| formula | case | functional | remark | result |
|---|---|---|---|---|
| freestanding (110)-oriented HfO<sub>2</sub> thin film 8 cation layers thick, cut from the ferroelectric orthorhombic Pca2_1 phase | polar axis c, at +3% biaxial strain, bare | one-shot HSE06 on r2SCAN+rVV10 orbitals and geometries | not checked against measurements; the k-mesh can miss a band edge | χ (bulk CBM, two-surface average) 0.83 eV |
| freestanding (100)-oriented ZrO<sub>2</sub> thin film 6 cation layers thick, cut from the ferroelectric orthorhombic Pca2_1 phase | polar axis c, bare | r2SCAN+rVV10 | not checked against measurements; the k-mesh can miss a band edge | χ (bulk CBM, two-surface average) 3.40 eV |
| unsupported monoclinic θ-Al<sub>2</sub>O<sub>3</sub>(001) film (C2/m, 6 cation layers) | indexed on a 11.8 × 2.9 × 5.6 Å cell, bare | r2SCAN+rVV10 | not checked against measurements; it may have no barrier to the lower form; only metastable; the k-mesh can miss a band edge | χ (bulk CBM, two-surface average) 2.59 eV |
| freestanding (101)-oriented rutile TiO<sub>2</sub> (P42/mnm) film 4 cation layers thick | bare | r2SCAN+rVV10 | not checked against measurements; the k-mesh can miss a band edge | χ (bulk CBM, two-surface average) 4.69 eV |
| unsupported (0001) nanosheet of 3 cation layers taken from the wurtzite polymorph of ZnO (P6_3mc) | 2×2 cell, with 2 × (F⁻ added on the positive face and H⁺ added on the negative face) per 36 Å² cell | HSE06 on r2SCAN+rVV10 geometries | not checked against measurements; sensitive to the arrangement of H; the k-mesh can miss a band edge | electron affinity (EA) based on the bulk conduction band edge, on the face with positive polarisation charge 5.06 eV; electron affinity (EA) based on the bulk conduction band edge, on the face with negative polarisation charge 3.34 eV |
| freestanding (001)-oriented Hf<sub>0.5</sub>Zr<sub>0.5</sub>O<sub>2</sub> thin film 6 cation layers thick, cut from the ferroelectric orthorhombic Pca2_1 phase | polar axis c, Hf and Zr in alternate planes, 1×2 cell, with 2 × (OH⁻ added on the positive face and H⁺ added on the negative face) per 53 Å² cell | HSE06 on r2SCAN+rVV10 geometries | not checked against measurements; sensitive to the arrangement of H; the k-mesh can miss a band edge | electron affinity (EA) based on the bulk conduction band edge, on the face with positive polarisation charge 1.80 eV; electron affinity (EA) based on the bulk conduction band edge, on the face with negative polarisation charge 0.75 eV |
| a free-standing (0001) film of 5 cation layers cut from layered hexagonal (P63/mmc) AlN | indexed on a 3.3 × 3.3 × 4.1 Å cell, bare | HSE06 on r2SCAN+rVV10 geometries | not checked against measurements; the k-mesh can miss a band edge | χ (bulk CBM, two-surface average) 0.66 eV |
| freestanding (101)-oriented rutile SnO<sub>2</sub> (P42/mnm) film 6 cation layers thick | with 1 × (O replaced by 2 Cl) on each face per 27 Å² cell | r2SCAN+rVV10 | not checked against measurements; the k-mesh can miss a band edge | χ (bulk CBM, two-surface average) 6.68 eV |
| unsupported (0001) nanosheet of 10 cation layers taken from the wurtzite polymorph of GaN (P6_3mc) | 2×2 cell, with 3 × (OH⁻ added on the positive face and H⁺ added on the negative face) per 35 Å² cell | one-shot HSE06 on r2SCAN+rVV10 orbitals and geometries | not checked against measurements; sensitive to the arrangement of H; the k-mesh can miss a band edge | electron affinity (EA) based on the bulk conduction band edge, on the face with positive polarisation charge 4.56 eV; electron affinity (EA) based on the bulk conduction band edge, on the face with negative polarisation charge 1.48 eV |